Benchmark for forsterite (Mg2SiO4) (Pnma)

Formation energy. Calculations give -2.933 eV/atom with HSE06, -3.012 eV/atom with vdW-DF3-opt2, -3.13 eV/atom with r2SCAN+D4, -2.936 eV/atom with vdW-DF-cx, -2.806 eV/atom with PBE, -3.163 eV/atom with LDA, -2.944 eV/atom with PBE0, -2.835 eV/atom with revPBE+D3, -2.93 eV/atom with PBEsol, -3.125 eV/atom with r2SCAN+D3, -2.903 eV/atom with MS2, -3.079 eV/atom with r2SCAN, -2.989 eV/atom with rVV10 and -3.102 eV/atom with r2SCANh. Experiment gives -2174 kJ/mol, or -3.2189 eV/atom (formation enthalpy, 298 K) and -2178.5 kJ/mol, or -3.2255 eV/atom (formation enthalpy, forsterite, 298 K).

Debye temperature. Calculations give 772 K with r2SCAN. Measurements give 767 K (forsterite, from elastic constants) and 760 K (298 K, from elastic constants, sound velocities).

Shear modulus. Calculations give 81.4 GPa with PBE0, 84 GPa with r2SCAN, 84.6 GPa with HSEsol, 77.6 GPa with vdW-DF-cx, 77 GPa with PBEsol, 81.3 GPa with HSE06, 86 GPa with r2SCAN+rVV10, 67.8 GPa with RPBE, 78.1 GPa with rev-vdW-DF2, 73.1 GPa with PBE, 86.7 GPa with r2SCAN+D3, 84 GPa with r2SCAN+U, 72.8 GPa with vdW-DF2 and 83.5 GPa with LDA. Experiment gives 81.3 GPa (olivine, 300 K), 80 GPa (olivine), 81.6 GPa (300 K) and 81 GPa (α (olivine), 300 K).

Static dielectric constant. Calculations give 7.1 with HSE06, 6.8 with r2SCANh, 6.8 with r2SCAN, 6.6 with r2SCAN0, 7.094 with PBEsol and 6.9 with r2SCAN+U. In the lab it is 6 (forsterite, at 1 MHz, substrate ceramic) and 6.5 (forsterite, ceramic, at 1 MHz).

Transverse speed of sound. Calculations give 5.09 km/s with r2SCAN. Experiment gives 5.02 km/s (298 K).

Thermal expansion at 300 K. Calculations give 9.3 10⁻⁶/K with r2SCAN and 9.1 10⁻⁶/K with r2SCAN, quasi-harmonic to first order. Measurements give 10 10⁻⁶/K (forsterite, technical insulator ceramic), 11 10⁻⁶/K (298 to 1273 K) and 10.6 10⁻⁶/K (forsterite, typical insulator ceramic).